Relaxed structures from a DFT study of an O vacancy in amorphous In-Ga oxide (In:Ga = 3:1)

They can include metastable forms and reference structures, such as a clean host or a free molecule. Learned potentials proposed many of the starting structures, and made any amorphous part.

A periodic cell (Ga18In54O107, charge +2), relaxed in r2SCAN:
179
Lattice="13.2832 0 0 0 13.2832 0 0 0 13.2832" pbc="T T T"
O 12.459 11.225 0.176
O 0.635 0.323 0.307
In 10.809 2.01 0.266
O 6.957 4.73 0.261
O 4.013 4.81 0.322
O 5.894 1.987 0.429
O 13.077 5.208 0.364
O 5.64 7.584 0.43
O 7.627 12.491 0.436
O 9.864 11.377 0.554
In 12.239 7.22 0.899
O 4.651 12.451 1.014
Ga 11.228 10.118 1.388
Ga 9.213 13.023 1.443
In 4.283 1.285 1.491
In 9.81 5.125 1.5
Ga 8.354 8.662 1.531
O 3.032 8.889 1.582
In 6.997 3.168 1.732
O 10.975 0.529 1.76
O 6.906 9.77 1.752
O 8.426 1.49 1.926
O 11.341 3.377 1.927
O 8.558 6.896 1.936
In 12.969 12.729 1.938
O 1.461 3.129 2.024
In 3.002 11.22 1.979
In 5.132 8.564 2.178
In 6.387 11.731 2.212
O 12.335 8.807 2.313
In 3.237 4.608 2.406
In 13.067 4.621 2.471
O 9.743 9.427 2.517
O 1.481 5.832 2.552
O 11.395 6.123 2.552
O 4.992 3.241 2.679
O 1.146 11.398 2.719
O 11.673 11.356 2.842
O 8.369 4.318 2.895
O 4.07 6.529 2.91
O 4.691 10.584 2.986
In 2.196 7.684 3.088
O 8.571 12.261 3.068
O 3.135 0.771 3.167
In 11.48 1.964 3.438
O 5.966 0.095 3.468
O 13.129 0.679 3.744
In 7.656 6.181 3.713
In 10.851 7.885 3.739
In 7.977 0.843 3.938
In 1.551 2.128 3.922
O 6.307 7.879 3.884
In 13.236 10.176 3.932
In 10.014 11.109 4.064
O 12.91 3.411 4.284
Ga 4.372 0.147 4.414
O 0.758 8.304 4.378
O 3.691 8.586 4.493
O 3.035 3.836 4.632
Ga 4.712 6.979 4.628
O 9.888 1.827 4.709
In 5.184 3.436 4.808
O 5.797 5.474 4.824
O 8.901 7.734 4.773
O 7.111 2.494 4.893
Ga 4.562 10.201 4.869
O 11.413 9.616 4.951
O 6.395 10.404 5.077
Ga 7.444 8.84 5.242
O 3.794 11.901 5.242
O 11.499 6.713 5.377
In 8.937 3.511 5.464
O 8.273 5.396 5.595
O 8.824 10.327 5.649
O 4.576 1.507 5.697
O 0.527 11.264 5.699
In 13.123 -0.001 5.912
O 1.582 1.321 5.859
O 11.051 12.395 5.867
O 8.178 0.136 6.008
In 0.068 7.301 6.056
O 0.749 5.36 6.161
In 12.461 3.959 6.298
O 3.762 6.626 6.323
In 2.667 4.851 6.513
In 7.382 11.578 6.532
In 9.755 6.627 6.572
O 6.641 7.97 6.732
In 10.101 0.801 6.769
Ga 3.094 1.643 6.844
O 12.018 1.869 6.785
O 4.358 9.725 6.787
In 10.596 10.21 6.787
In 6.673 1.573 6.897
O 10.493 4.502 6.856
In 6.542 5.813 6.885
O 5.883 3.738 6.956
Ga 3.253 8.254 7.096
O 1.458 8.598 7.061
Ga 0.784 10.326 7.233
In 3.93 11.772 7.345
O 5.851 12.775 7.267
O 8.719 2.424 7.388
O 10.197 8.345 7.685
O 3.086 3.241 7.769
O 3.323 0.367 8.119
O 12.691 6.984 8.137
O 12.422 10.006 8.134
O 0.002 12.942 8.059
O 8.341 5.99 8.209
O 2.077 11.085 8.291
O 13.221 3.949 8.403
In 5.891 9.183 8.416
O 7.408 10.641 8.43
O 9.972 11.393 8.399
In 9.218 4.095 8.64
O 5.529 5.823 8.789
Ga 11.647 8.328 8.778
O 6.048 1.661 8.873
O 3.788 8.281 8.936
O 10.774 0.652 8.981
In 12.276 2.161 8.984
In 5.539 3.62 9.074
O 2.117 5.539 9.091
Ga 0.223 5.666 9.069
In 11.795 11.993 9.071
O 4.763 11.056 9.234
In 1.685 13.168 9.249
In 5.872 12.941 9.431
Ga 8.621 11.305 9.644
In 2.057 3.453 9.672
O 0.888 1.735 9.855
O 7.418 4.221 9.903
Ga 7.191 6.313 9.867
O 6.868 8.199 9.972
In 2.963 10.101 9.954
O 7.941 12.992 10.035
O 10.543 3.228 10.05
In 3.909 6.436 10.064
In 9.418 1.226 10.463
O 11.276 8.412 10.53
O 4.059 3.784 10.556
O 12.925 5.676 10.808
O 2.467 12.232 10.886
O 12.313 11.603 11.012
O 8.614 6.194 11.124
O 1.268 9.765 11.178
O 9.431 10.985 11.295
O 5.215 0 11.366
O 5.673 6.309 11.37
O 8.059 2.104 11.705
O 4.142 9.524 11.668
O 2.851 6.954 11.78
In 12.652 9.335 11.792
O 1.789 3.871 11.853
In 8.097 4.213 11.879
In 9.764 7.741 11.888
In 6.135 8.611 11.908
In 11.612 4.568 12.017
O 6.485 10.694 12.045
O 10.35 0.396 12.209
Ga 3.613 3.517 12.343
In 1.188 5.896 12.267
In 4.447 11.607 12.281
Ga 10.921 11.91 12.302
In 0.945 11.956 12.294
In 6.809 0.681 12.442
O 12.419 2.662 12.41
Ga 8.198 10.844 12.746
In 2.476 8.817 12.811
O 8.307 8.886 12.921
O 10.684 6.238 13.036
O 0.535 7.894 12.987
O 9.793 3.79 13.052
O 3.112 1.971 13.183
Ga 5.508 5.836 13.161
O 11.125 8.899 13.176
In 1.015 2.361 13.275
O 2.547 11.02 13.27

A periodic cell (Ga18In54O107, charge +2), relaxed in HSE06:
179
Lattice="13.2832 0 0 0 13.2832 0 0 0 13.2832" pbc="T T T"
In 1.029 2.358 0.02
In 10.812 2.014 0.248
O 6.951 4.699 0.229
O 12.462 11.258 0.169
O 0.639 0.326 0.311
O 4.023 4.8 0.323
O 13.119 5.264 0.397
O 5.647 7.572 0.422
O 7.629 12.489 0.445
O 5.887 1.967 0.468
O 9.869 11.395 0.543
In 12.256 7.256 0.911
O 4.648 12.432 1.033
Ga 11.225 10.136 1.385
In 4.272 1.264 1.489
In 9.82 5.142 1.529
Ga 8.367 8.668 1.542
Ga 9.207 13.027 1.46
O 3.034 8.87 1.573
O 10.961 0.555 1.743
In 6.986 3.179 1.736
O 6.908 9.759 1.775
O 8.393 1.488 1.942
O 11.347 3.402 1.926
In 12.97 12.732 1.933
O 1.455 3.135 2.032
O 8.555 6.902 1.957
In 2.998 11.169 1.969
In 5.144 8.542 2.175
In 6.38 11.714 2.217
O 12.331 8.828 2.314
In 3.256 4.613 2.413
In 13.076 4.641 2.491
O 9.754 9.436 2.517
O 1.507 5.817 2.61
O 11.409 6.149 2.559
O 5.007 3.269 2.692
O 1.153 11.396 2.704
O 11.68 11.369 2.835
O 8.353 4.339 2.877
O 4.08 6.541 2.921
O 4.684 10.554 2.982
In 2.211 7.682 3.1
O 8.595 12.269 3.084
O 3.156 0.797 3.174
In 11.473 1.984 3.424
O 5.976 0.054 3.489
O 13.114 0.697 3.717
In 7.655 6.186 3.725
In 10.852 7.913 3.745
In 7.966 0.838 3.943
In 1.541 2.121 3.902
O 6.305 7.87 3.892
In 13.242 10.179 3.923
In 10.046 11.154 4.093
O 12.898 3.419 4.285
Ga 4.377 0.148 4.419
O 0.754 8.303 4.359
O 3.689 8.583 4.519
O 3.048 3.829 4.615
Ga 4.715 6.982 4.644
O 9.884 1.847 4.692
In 5.192 3.437 4.814
O 8.901 7.733 4.784
O 7.103 2.484 4.9
O 5.79 5.476 4.851
O 11.411 9.644 4.947
Ga 4.568 10.198 4.873
O 6.399 10.391 5.093
O 3.814 11.899 5.248
Ga 7.443 8.832 5.254
O 11.501 6.767 5.388
In 8.92 3.504 5.464
O 8.268 5.388 5.591
O 8.828 10.337 5.646
O 4.568 1.514 5.696
O 0.518 11.269 5.68
O 1.57 1.314 5.824
O 11.044 12.424 5.831
In 13.113 13.279 5.896
O 8.175 0.137 6.009
In 0.081 7.302 6.054
O 0.736 5.359 6.16
In 12.453 3.955 6.299
O 3.729 6.626 6.323
In 2.653 4.846 6.449
In 7.381 11.581 6.527
In 9.757 6.606 6.561
In 10.102 0.807 6.749
O 6.631 7.956 6.736
Ga 3.07 1.653 6.821
O 12.014 1.867 6.78
O 10.484 4.5 6.829
O 4.367 9.73 6.797
In 10.574 10.15 6.79
In 6.668 1.572 6.902
In 6.543 5.803 6.899
O 5.885 3.735 6.973
O 1.456 8.62 7.023
Ga 3.245 8.269 7.087
Ga 0.779 10.344 7.222
In 3.94 11.78 7.347
O 5.86 12.777 7.275
O 8.711 2.422 7.365
O 3.018 3.258 7.728
O 10.207 8.3 7.693
O 0.007 12.879 8.027
O 3.289 0.368 8.084
O 12.418 9.989 8.112
O 8.333 5.968 8.209
O 12.736 6.997 8.157
O 2.092 11.075 8.275
O 13.156 3.969 8.395
In 5.888 9.184 8.409
O 7.412 10.623 8.41
O 9.993 11.336 8.394
In 9.198 4.079 8.617
O 5.52 5.808 8.8
Ga 11.661 8.315 8.781
O 6.029 1.663 8.864
O 3.773 8.295 8.93
O 10.78 0.617 8.95
In 12.24 2.172 8.963
In 5.554 3.62 9.094
Ga 0.204 5.651 9.095
In 11.796 11.976 9.058
O 2.09 5.52 9.191
O 4.765 11.077 9.235
In 1.664 13.177 9.221
In 5.881 12.953 9.435
Ga 8.627 11.304 9.616
In 2.067 3.44 9.674
O 0.865 1.75 9.789
O 7.423 4.22 9.919
Ga 7.184 6.307 9.881
O 10.486 3.151 9.981
O 6.827 8.19 9.974
In 2.962 10.136 9.956
O 7.958 12.999 9.954
In 3.899 6.47 10.052
In 9.42 1.208 10.441
O 11.283 8.402 10.533
O 4.054 3.69 10.553
O 12.907 5.663 10.838
O 2.413 12.253 10.864
O 12.297 11.574 10.998
O 8.603 6.207 11.145
O 1.276 9.765 11.179
O 9.406 11.015 11.287
O 5.651 6.301 11.361
O 5.267 13.241 11.387
O 8.079 2.084 11.716
O 4.139 9.533 11.659
O 2.86 6.961 11.785
In 12.658 9.341 11.774
O 1.788 3.869 11.871
In 8.129 4.202 11.877
In 9.778 7.738 11.902
In 6.124 8.601 11.909
In 11.667 4.609 12.135
O 6.481 10.658 12.103
O 10.39 0.414 12.173
In 1.202 5.904 12.245
Ga 3.605 3.513 12.345
In 4.485 11.585 12.309
Ga 10.923 11.921 12.29
In 0.949 11.961 12.303
In 6.817 0.698 12.48
O 12.439 2.696 12.459
In 2.475 8.82 12.797
Ga 8.208 10.84 12.75
O 8.337 8.889 12.935
O 0.538 7.901 12.973
O 9.821 3.811 13.052
Ga 5.514 5.824 13.147
O 10.69 6.264 13.081
O 3.113 1.974 13.201
O 11.149 8.921 13.167
O 2.564 11.024 13.257

A periodic cell (Ga18In54O108), relaxed in r2SCAN:
180
Lattice="13.2832 0 0 0 13.2832 0 0 0 13.2832" pbc="T T T"
O 0.576 0.401 0.244
In 10.876 2.101 0.191
O 12.437 11.348 0.211
O 6.818 4.698 0.282
O 3.934 4.832 0.356
O 5.604 7.597 0.391
O 5.858 1.989 0.454
O 7.619 12.488 0.485
O 0.046 5.417 0.609
O 9.864 11.419 0.565
In 12.274 7.278 0.866
O 4.634 12.427 1.033
In 9.879 5.135 1.43
Ga 11.237 10.163 1.393
In 4.254 1.27 1.507
Ga 9.236 13.038 1.486
Ga 8.386 8.695 1.558
O 2.982 8.885 1.6
O 10.969 0.616 1.723
In 6.973 3.167 1.763
O 6.907 9.763 1.788
O 8.371 1.472 1.948
O 11.365 3.441 1.911
O 8.543 6.899 1.853
In 12.95 12.784 1.907
O 1.484 3.175 2.044
In 2.993 11.198 1.979
In 5.127 8.546 2.146
In 6.392 11.714 2.236
O 12.389 8.868 2.304
In 3.237 4.629 2.469
O 11.381 6.196 2.542
O 9.783 9.437 2.523
In 13.087 4.709 2.56
O 4.975 3.247 2.713
O 1.144 11.459 2.692
O 8.387 4.337 2.812
O 4.093 6.604 2.888
O 11.675 11.401 2.872
O 1.541 5.787 3.003
O 4.678 10.533 2.995
O 8.647 12.26 3.13
O 3.137 0.782 3.194
In 2.184 7.721 3.171
In 11.471 2.019 3.42
O 5.975 0.075 3.475
In 7.655 6.173 3.635
O 13.14 0.748 3.699
In 10.901 7.953 3.728
In 1.554 2.167 3.923
O 6.304 7.888 3.872
In 13.251 10.241 3.934
In 7.988 0.832 3.959
O 12.902 3.447 4.313
In 10.126 11.239 4.27
Ga 4.383 0.149 4.42
O 0.73 8.366 4.437
Ga 4.735 6.982 4.626
O 3.667 8.588 4.649
O 9.881 1.851 4.691
O 3.05 3.814 4.716
O 8.902 7.721 4.71
In 5.185 3.423 4.843
O 5.791 5.462 4.782
O 7.115 2.477 4.911
Ga 4.624 10.212 4.88
O 11.445 9.648 5.022
O 6.469 10.436 5.048
Ga 7.474 8.842 5.227
O 3.828 11.898 5.238
O 11.513 6.782 5.38
In 8.935 3.491 5.524
O 8.223 5.362 5.518
O 0.635 11.371 5.64
O 4.597 1.483 5.714
O 8.902 10.252 5.761
O 11.098 12.552 5.769
In 13.133 0.055 5.897
O 1.59 1.351 5.856
O 8.209 0.126 6.03
In 0.042 7.365 6.159
In 12.493 3.97 6.34
O 0.748 5.413 6.273
O 3.819 6.605 6.337
In 9.695 6.542 6.442
In 2.673 4.868 6.586
In 7.462 11.551 6.582
O 6.614 7.976 6.686
In 10.113 0.836 6.786
Ga 3.106 1.657 6.838
O 12.022 1.905 6.764
O 10.497 4.506 6.786
O 4.427 9.781 6.796
In 6.707 1.567 6.925
In 6.498 5.806 6.871
O 5.873 3.723 6.956
Ga 3.291 8.297 6.969
O 1.505 8.65 7.048
In 10.639 9.832 6.977
Ga 0.813 10.381 7.164
In 3.963 11.809 7.346
O 5.903 12.758 7.276
O 8.745 2.462 7.438
O 3.104 3.222 7.793
O 10.12 8.028 7.8
O 12.481 10.171 7.99
O 3.35 0.391 8.121
O 13.279 13.142 8.115
O 8.212 5.966 8.159
O 12.74 6.991 8.233
O 2.086 11.15 8.262
O 13.27 3.869 8.436
In 5.875 9.179 8.401
O 9.974 11.26 8.364
O 7.395 10.613 8.47
In 9.364 4.206 8.722
O 5.485 5.788 8.788
O 10.748 0.536 8.908
O 6.065 1.653 8.884
In 12.357 1.996 8.948
O 3.779 8.315 8.867
O 2.212 5.491 9.017
Ga 0.321 5.615 9.031
In 11.823 11.926 8.983
In 5.573 3.615 9.097
Ga 11.132 7.241 9.118
O 4.751 11.083 9.251
In 1.727 13.177 9.269
In 5.9 12.933 9.448
Ga 8.661 11.279 9.635
In 2.108 3.413 9.716
O 10.568 5.625 9.776
O 7.457 4.238 9.923
Ga 7.157 6.287 9.87
In 2.943 10.103 9.915
O 0.938 1.711 9.97
O 10.608 2.972 10.035
In 3.88 6.503 10.021
O 6.793 8.174 9.957
O 7.971 12.974 9.956
In 9.42 1.193 10.432
O 11.062 8.402 10.515
O 4.108 3.619 10.597
O 13.109 5.665 10.797
O 2.483 12.239 10.915
O 12.277 11.548 10.983
O 1.235 9.827 11.124
O 5.55 6.272 11.349
O 9.413 11.039 11.318
O 8.29 6.301 11.396
O 5.241 13.28 11.385
In 11.403 4.616 11.52
In 12.591 9.274 11.583
O 8.026 2.075 11.682
O 2.828 7.008 11.746
O 4.116 9.538 11.652
O 1.846 3.883 11.864
In 7.982 4.202 11.928
In 6.133 8.612 11.896
In 9.71 7.696 11.982
O 6.467 10.697 12.072
O 10.416 0.439 12.176
In 1.223 5.891 12.31
In 4.415 11.612 12.265
Ga 10.928 11.937 12.302
In 0.901 11.955 12.281
O 12.429 2.919 12.395
Ga 3.643 3.485 12.383
In 6.806 0.684 12.497
In 2.424 8.854 12.786
Ga 8.192 10.867 12.762
O 0.497 7.966 12.871
O 9.748 3.817 12.98
O 10.803 6.199 12.966
O 8.305 8.939 12.957
Ga 5.424 5.847 13.14
O 3.086 1.957 13.219
O 11.152 8.954 13.158
In 0.991 2.441 13.267
O 2.512 11.026 13.271
